First-principles data

- In₄NiBa in Pmma: DFT (r2SCAN) Ba 5p orbital occupancy per atom 5.9, DOS-weighted average of E − EF over occupied Ba 5p states -14.14 eV, Ni 3d orbital occupancy per atom 8.9, DOS-weighted average of E − EF over occupied Ni 3d states -1.86 eV, In 5s orbital occupancy per atom 1.2, DOS-weighted average of E − EF over occupied In 5s states -5.39 eV
- Pu₃PbK₃Se₈ in R3̄m: r2SCAN+rVV10 Pu 5f orbital occupancy per atom 5.1, DOS-weighted average of E − EF over occupied Pu 5f states -1.47 eV, Se 4p orbital occupancy per atom 4.6, DOS-weighted average of E − EF over occupied Se 4p states -2.19 eV
- Sc2NiAs2 in P63/mmc: DFT (r2SCAN) As 4p orbital occupancy per atom 4.1, DOS-weighted average of E − EF over occupied As 4p states -3.51 eV
- FeMnTaGe in F4̄3m: DFT (r2SCAN) Ge 4s orbital occupancy per atom 1.3, mean energy of the filled germanium 4s states measured from the valence band edge -10.47 eV, Ge 4p orbital occupancy per atom 3.0, mean energy of the filled germanium 4p states measured from the valence band edge -4.84 eV
- ordered Ni₃Sn₀.₅Si₀.₅ in P4/mmm: DFT (r2SCAN) Ni 3d orbital occupancy per atom 8.9, DOS-weighted average of E − EF over occupied Ni 3d states -1.98 eV, Sn 5s orbital occupancy per atom 1.5, DOS-weighted average of E − EF over occupied Sn 5s states -8.59 eV, Sn 5p orbital occupancy per atom 2.9, DOS-weighted average of E − EF over occupied Sn 5p states -4.69 eV
- Pt₂LaBa₃O₉ in C2/c: DFT (r2SCAN) Ba 5p orbital occupancy per atom 5.9, DOS-weighted average of E − EF over occupied Ba 5p states -11.69 eV, La 5d orbital occupancy per atom 1.4, DOS-weighted average of E − EF over occupied La 5d states -3.14 eV, La 4f orbital occupancy per atom 0.3, DOS-weighted average of E − EF over occupied La 4f states -2.04 eV
- perovskite-type Rh₃LaB: DFT (r2SCAN) B 2p orbital occupancy per atom 2.4, DOS-weighted average of E − EF over occupied B 2p states -4.11 eV
- Al₅RhMg in P4/mmm: DFT (r2SCAN) Rh 4d orbital occupancy per atom 8.6, DOS-weighted average of E − EF over occupied Rh 4d states -3.64 eV, Al 3p orbital occupancy per atom 2.3, DOS-weighted average of E − EF over occupied Al 3p states -3.87 eV
- Rb3VO3Se in P21/m: DFT (r2SCAN) Se 4p orbital occupancy per atom 5.1, mean energy of the filled selenium 4p states measured from the valence band edge -0.70 eV
- ordered Cu₂In₀.₅Al₀.₅ in F4̄3m: DFT (r2SCAN) Cu 3d orbital occupancy per atom 9.7, DOS-weighted average of E − EF over occupied Cu 3d states -3.14 eV, In 5s orbital occupancy per atom 1.1, DOS-weighted average of E − EF over occupied In 5s states -6.18 eV, In 5p orbital occupancy per atom 2.6, DOS-weighted average of E − EF over occupied In 5p states -3.98 eV
- C6H8N6 in C2/c: r2SCAN+rVV10 C 2p orbital occupancy per atom 2.7, mean energy of the filled carbon 2p states measured from the valence band edge -5.13 eV, H 1s orbital occupancy per atom 0.7, mean energy of the filled hydrogen 1s states measured from the valence band edge -5.26 eV, N 2p orbital occupancy per atom 3.3, mean energy of the filled nitrogen 2p states measured from the valence band edge -3.92 eV
- InAgSiS₄ in I4̄: DFT (r2SCAN) S 3p orbital occupancy per atom 4.7, mean energy of the filled sulfur 3p states measured from the valence band edge -2.63 eV
- Rh₂NiFe₃ in Cmmm: DFT (r2SCAN) Fe 3d orbital occupancy per atom 6.5, DOS-weighted average of E − EF over occupied Fe 3d states -3.76 eV, Ni 3d orbital occupancy per atom 8.8, DOS-weighted average of E − EF over occupied Ni 3d states -2.62 eV, Rh 4d orbital occupancy per atom 8.4, DOS-weighted average of E − EF over occupied Rh 4d states -3.20 eV
- lanthanum titanium oxynitride in P1: DFT (r2SCAN) O 2p orbital occupancy per atom 4.9, mean energy of the filled oxygen 2p states measured from the valence band edge -4.17 eV, N 2p orbital occupancy per atom 4.0, mean energy of the filled nitrogen 2p states measured from the valence band edge -2.34 eV
- Ga₄CuPd₃La₂ in P4̄m2: DFT (r2SCAN) La 5d orbital occupancy per atom 2.0, DOS-weighted average of E − EF over occupied La 5d states -2.42 eV, La 4f orbital occupancy per atom 0.2, DOS-weighted average of E − EF over occupied La 4f states -1.79 eV, Pd 4d orbital occupancy per atom 9.2, DOS-weighted average of E − EF over occupied Pd 4d states -3.49 eV
- Co₂Ba₂FrF₉ in R3m: r2SCAN+U Ba 5p orbital occupancy per atom 6.0, mean energy of the filled barium 5p states measured from the valence band edge -10.96 eV, Co 3d orbital occupancy per atom 7.1, mean energy of the filled cobalt 3d states measured from the valence band edge -2.12 eV, F 2p orbital occupancy per atom 5.8, mean energy of the filled fluorine 2p states measured from the valence band edge -3.34 eV
- alpha-MnTe₂O₅: r2SCAN+U Mn 3d orbital occupancy per atom 5.2, mean energy of the filled manganese 3d states measured from the valence band edge -2.53 eV, Te 5s orbital occupancy per atom 1.4, mean energy of the filled tellurium 5s states measured from the valence band edge -9.40 eV, Te 5p orbital occupancy per atom 1.9, mean energy of the filled tellurium 5p states measured from the valence band edge -5.32 eV
- BiLa₄Te₂Se in P2/m: r2SCAN+rVV10 La 5d orbital occupancy per atom 2.1, La 4f orbital occupancy per atom 0.2, DOS-weighted average of E − EF over occupied La 4f states -2.00 eV, Bi 6s orbital occupancy per atom 1.5, DOS-weighted average of E − EF over occupied Bi 6s states -10.99 eV, Bi 6p orbital occupancy per atom 3.6
- MnZrGe₂ in P4/nmm: DFT (r2SCAN) Ge 4p orbital occupancy per atom 3.0, DOS-weighted average of E − EF over occupied Ge 4p states -3.29 eV
- In₂O₅P in P1̄: DFT (r2SCAN) In 5s orbital occupancy per atom 0.7, mean energy of the filled indium 5s states measured from the valence band edge -4.56 eV, In 5p orbital occupancy per atom 0.8, mean energy of the filled indium 5p states measured from the valence band edge -3.79 eV, P 3p orbital occupancy per atom 1.0, mean energy of the filled phosphorus 3p states measured from the valence band edge -6.14 eV
- SnZnCu₆ in P6̄m2: DFT (r2SCAN) Cu 3d orbital occupancy per atom 9.8, DOS-weighted average of E − EF over occupied Cu 3d states -3.32 eV, Zn 3d orbital occupancy per atom 10, DOS-weighted average of E − EF over occupied Zn 3d states -7.61 eV, Sn 5s orbital occupancy per atom 1.5, DOS-weighted average of E − EF over occupied Sn 5s states -8.52 eV
- Ba2RhIr in Amm2: DFT (r2SCAN) Ba 5p orbital occupancy per atom 6.0, DOS-weighted average of E − EF over occupied Ba 5p states -13.72 eV, Rh 4d orbital occupancy per atom 8.6, DOS-weighted average of E − EF over occupied Rh 4d states -2.26 eV, Ir 5d orbital occupancy per atom 8.4, DOS-weighted average of E − EF over occupied Ir 5d states -2.21 eV
- TaFeIrPt in Pmmm: DFT (r2SCAN) Pt 5d orbital occupancy per atom 8.8, DOS-weighted average of E − EF over occupied Pt 5d states -4.68 eV
- PaLaGe₂O₈ in I4̄m2: DFT (r2SCAN) O 2p orbital occupancy per atom 4.8, mean energy of the filled oxygen 2p states measured from the valence band edge -1.91 eV